Simulation summary

r²SCAN+rVV10 predicts that a gain peak (mostly the umbrella of CH3 bonded to C) in the infrared difference spectrum (after less before, reacting groups only, field normal to the surface, 20 cm-1 line width) of the step ZnEt2 → ZnEt* + Et* on bare Rh(111) (1.0 nm² cell) (remark: not checked against measurements; the product may have lower forms) has an increase in I_IR per cell, reported as one line of the same peak amplitude of 3.2 km/mol.

r²SCAN+rVV10 gives a gain peak (mostly the antisymmetric C-H stretch of CH3 bonded to N; the higher in wavenumber of 2 such) in the infrared difference spectrum (after less before, reacting groups only, field normal to the surface, 20 cm-1 line width) of the step N-H* + Hf(NMe2)4 → N-Hf(NMe2)3* + HNMe2 on β-phase Si3N4 (10-10) surface with areal densities of 4.5 NH2/nm² and 4.5 NH/nm² (supercell cross-section 1.3 nm²) (remark: such values missed their lab check in r2SCAN+rVV10; the product may have lower forms) a harmonic wavenumber of 3037 cm⁻¹.

harmonic transition-state theory on RPBE//rev-vdW-DF2 predicts that the reaction MoO2Cl2* → MoO2Cl* + Cl* on Si-terminated Mo3Si(110) precovered with 8.9 Si per nm² (1.35 nm² cell) (remark: an adsorbed state may be short-lived; no saddle, as the path falls straight to the products; may be too fast, as any rise to the separated fragments isn't counted) has a log10 k_f(200 °C) in s⁻¹ of 10.6, a log10 k_f(300 °C) in s⁻¹ of 10.9 and a log10 k_f(400 °C) in s⁻¹ of 11.1.

r2SCAN gives ZrBaO3 (space group Pm-3m) (cubic perovskite structure, stretched along [111] with the remaining stresses relaxed to zero) (remark: past the first instability in r2SCAN) a volumetric strain at a tensile strain of 52.5% of 31.5 %, a volumetric strain at a tensile strain of 55% of 33.3 % and a volumetric strain at a tensile strain of 57.5% of 34.9 %.

r²SCAN+rVV10 predicts that the reaction O-ZrCl3* + H2O → O-ZrCl2(OH)* + HCl (co-reactant's ligand exchange; following O-H* + ZrCl4 → O-ZrCl3* + HCl; the grafted Zr is bonded to one O and two OH of the surface) on hydroxylated hexagonal La2O3(0001) surface with 10.0 OH/nm² (periodic surface cell, 1.20 nm²) (remark: this method missed its lab check on barriers; the barrier may be largely the molecule's release from another site) has a surface reaction barrier from the adsorbed reactant, E_act of 1.10 eV, a ΔE_TS with reactants at infinite separation as reference of 0.13 eV, a reverse barrier from an intermediate of 0.20 eV and a ΔE‡_overall, largest rise from any state to a subsequent one, desorption step included of 1.59 eV.

rev-vdW-DF2//r²SCAN+rVV10 gives the etch step (*O)3SiF + Cl2(g) → (*O)2SiClF + *OCl (Cl2 breaking the Si-O back bond) on low quartz SiO2(10-10) with 7.6 vicinal silanols per square nanometre (supercell cross-section 1.31 nm²) (remark: not checked against measurements; the reference surface relaxed to a lower form) a reactant adsorption energy (negative if bound) of -0.33 eV, a ΔE (separated reactants → product) of 2.39 eV and a reaction energy from separated reactants to product at the most favorable site found of 1.66 eV.

PBEsol ΔSCF on r²SCAN+rVV10 geometries gives a surface Ga atom (bonded to 4 O, and to N of the adsorbate; 0.2 Å below the adsorbate-free surface's top heavy atom) beside reacted SiMe2(NMe2)2 (split into C4H12NSi (on Ga and O) and C2H6N (on Ga)) on clean β-Ga2O3(010) surface (surface coverage 0.73 nm⁻²) (remark: its lab check passed, but had no case like this; the surface is metastable, as it has a lower form; its calibration, in a metal, may not carry over; other products may be lower) a Ga 2p3/2 binding energy (referenced to the vacuum level of the adsorbate-free surface, calibrated to one measured line) of 1122.95 eV.

PBEsol on HSE06+D3(BJ) geometries predicts that an S vacancy (charge 0; 1.5 Å into the monolayer WS2 from the interface; nearest its centre are W at 2.3 Å, W at 2.4 Å and W at 2.5 Å) in a stack of amorphous HfO2 on monolayer WS2 (remark: atoms' shifts narrowly missed their lab check; one small model of the interface) has an initial-state W 4f XPS shift produced by the defect at a single atomic site 2.3 Å from its center of -0.01 eV, an initial-state W 4f XPS shift produced by the defect at a single atomic site 2.4 Å from its center of -0.03 eV, an initial-state W 4f XPS shift produced by the defect at a single atomic site 2.5 Å from its center of -0.03 eV, an initial-state contribution to the defect-induced S 2p binding-energy shift ΔE_B, averaged over 3 atoms at a distance of 3.0 Å from the defect center of 0.00 eV, an initial-state S 2p XPS shift produced by the defect at a single atomic site 3.1 Å from its center of 0.00 eV and a defect-induced ΔE_B(S 2p) (initial state, one atom 3.2 Å from the defect center, lower of 2 distinct values there) of -0.13 eV.